formula  space group  case  functional  remark  result
β-Ga₂O₃  -  helium interstitial (Heᵢ), at the lowest point of the migration energy curve  r2SCAN  not checked against measurements  V_rel (q = 0) 5.0 Å3
SiC  F4̄3m  Si-site B at the (111) ISF, net charge -1 e  HSE06 on r²SCAN geometries (VASP)  not checked against measurements; uncertain by about 0.01 eV from the potential step across the fault  dopant segregation energy at the site closest to the fault plane, taken from the side of the polar fault with the lower dopant energy, negative values meaning segregation is favored 0.130 eV; dopant segregation energy at the most favorable site near the fault, taken from the side of the polar fault with the lower dopant energy, negative values meaning segregation is favored -0.009 eV
interstitial O₂ molecule in InGaZnO₄ (amorphous, low density, 4.75 g/cm³)  -  at a void-edge site hosting molecular O₂ (S = 1) at q = 0, neither O coordinated to a metal, E_F = E_C, O₂ gas reference  r2SCAN  a learned potential made the glass; not checked against measurements, and a related check on crystals missed; without dispersion; one site in one model; in a larger cell the conduction band may take its electrons  defect formation energy, q = -1 -0.37 eV
the gas-phase reaction GeH3(NMe2) → GeH2 + HNMe2  -  -  PBE0-D3(BJ)  not checked against measurements  single-step barrier height in enthalpy at 298 K 204.9 kJ/mol; S_TS − S_reactants at 298 K and 1 bar, single step 2 J/(mol K)
the reactant complex of the gas-phase abstraction Ru(CH3)Cp(CO)2 + H → Ru(CH2)Cp(CO)2 + H2  -  doublet  ωB97M-V//ωB97X-D3(BJ)  not checked against measurements  enthalpy change from the free reactants at 298 K 0.9 kJ/mol
Si  Fd3̄m  [110] compression with full transverse and shear relaxation  r2SCAN  -  energy increase ΔE over the unstrained state at 12% compressive strain 182.1 meV atom⁻¹; energy increase ΔE over the unstrained state at 14% compressive strain 245.7 meV atom⁻¹; energy increase ΔE over the unstrained state at 15% compressive strain 278.7 meV atom⁻¹; energy increase ΔE over the unstrained state at 16% compressive strain 311.2 meV atom⁻¹
amorphous In-Ga-Zn oxide (In:Ga:Zn = 4:1:1)  -  In atom (bonded to 5 O; 2.04 Å from the defect) at an O vacancy (charge +2; the missing O was bonded to 2 In and 2 Zn; nearest metals In at 2.0 Å, Zn at 2.4 Å, In at 2.7 Å, Zn at 2.8 Å and In at 3.4 Å)  r2SCAN  such values missed their lab check, which had only other elements; a learned potential made the glass; includes a lasting rearrangement of the glass; the sign means little, as η is near 1  quadrupole coupling constant C_Q of ¹¹⁵In 294 MHz; EFG tensor asymmetry 0.94
cyclo-CH₂CHCHCHCHCH adsorbed on Ru(101̄5)  -  -  r²SCAN+rVV10//rev-vdW-DF2  the same calculation in rev-vdW-DF2 missed its lab check  formation energy referenced to gas-phase CH₄ and H₂ 4.22 eV
non-crystalline Al₂O₃ with 7.2 surface OH groups per square nanometer  -  reaction [C5H7O2]* + Mo(CO)6 → [C5H7O2]Mo(CO)5* + CO at a full inhibitor layer of acetylacetone (enol) (bound by Hacac + OH* → C5H7O2* + H2O; 3.6 per nm²), A = 1.11 nm², P = 10 Pa  transition-state theory on optB88-vdW//r²SCAN+rVV10  not checked against measurements; one patch of a glass that a learned potential made; the slab has a lower form; with estimated vibrations  log10 of the net rate per site in s⁻¹ at 150 °C, ignoring competing reactions -6.6; log10 of the net rate per site in s⁻¹ at 250 °C, ignoring competing reactions -5.3; log10 of the net rate per site in s⁻¹ at 350 °C, ignoring competing reactions -4.3
gas-phase reaction AlCl2(NEtMe) → AlCl2 + NEtMe  -  -  a collision-limit estimate on ωB97M(2)//PBE0-D3(BJ)  not checked against measurements  log10 of an upper bound on the high-pressure rate constant in s⁻¹ at 200 °C -23.6; log10 of an upper bound on the high-pressure rate constant in s⁻¹ at 300 °C -16.1; log10 of an upper bound on the high-pressure rate constant in s⁻¹ at 400 °C -10.8
Si–Si bond breaking by F⁻ attack on SiH₂F-SiH₃ in water (cluster model for Si)  -  extra explicit waters: 3, etchant: 1 M, mechanism: associative, path: alternative to the lowest found  PBE0-D3(BJ)/SMD//B3LYP-D4  this method missed its lab check; rough, as a constrained structure stands in for a saddle  Gibbs free energy of activation ΔG‡ at 25 °C for the greatest climb from the reactants or any previously reached minimum 72.0 kJ/mol
Cu  Fm3̄m  (100) cleavage with Sb replacing Cu atoms at the fracture plane, Γ_Sb = 3.92 nm⁻² (1 per 4 primitive 2D cells), cell charge q = 0, cut between atomic planes spaced by 1.79 Å, post-cleavage state with Sb on the geometry-optimized surface  r2SCAN  -  E_vac − E_F (of the face with Sb) 4.5 eV
aqueous Si(OH)₃-NHCH₃ + H₃PO₄ reaction (Si–N cleavage, SiCN cluster model)  -  1 M etchant, 3 more waters treated explicitly, associative channel  PBE0-D3(BJ)/SMD//B3LYP-D4  this method missed its lab check  G(reactant complex) − G(separated reactants) at 25 °C -27.7 kJ/mol; Gibbs energy of activation Δ‡G for TS1 measured from the isolated reactants (formation of the Si-O bond, 25 °C) -8.3 kJ/mol; free energy of the adduct intermediate relative to the isolated reactants at 25 °C -38.1 kJ/mol; Gibbs free energy ΔG at 25 °C of the second transition state, in which the Si–N bond breaks and H is transferred, referenced to infinitely separated reactants -9.5 kJ/mol; ΔG of the product complex vs. separated reactants (25 °C) -86.7 kJ/mol
wurtzite CdSe  P63mc  N on Se's site, with the pure elements as reservoirs  r²SCAN+rVV10 with HSE06 band edges  not checked against measurements  E_form (E_F at midgap) 3.50 eV; lowest-formation-energy charge state at midgap -1 e
aqueous cleavage of the Ge-O bond of GeH(GeH3)2-OH (a cluster model of germanium) by F⁻  -  1 M etchant, 3 more waters treated explicitly, associative channel  ωB97M-V/C-PCM//B3LYP-D4  this method missed its lab check; the change with temperature is unreliable; rough, as its top isn't a saddle  base-10 logarithm of the per-bond Eyring rate in s⁻¹ at 80 °C and an etchant concentration of 1 mol L⁻¹ -2.5
van der Waals heterostructure of monolayer WSe₂ on polar monolayer Ga₂Se₃ (α-In₂Se₃ structure)  -  cells: 2×2 on √3×√3, twist: 30°, polar layer: strained to match, dipole toward WSe₂, fourfold side at the interface  rev-vdW-DF2 with spin-orbit coupling  not checked against measurements  valence band maximum relative to the vacuum above (at K in the supercell's folded zone) -5.090 eV; proportion of the valence-band-edge state localised in layer 1 from the bottom 0.00 %; proportion of the valence-band-edge state localised in layer 2 from the bottom 100 %; CBM energy vs. upper vacuum level (supercell Γ point) -4.081 eV; CBM weight on layer 1 from the bottom 93 %; CBM weight on layer 2 from the bottom 7 %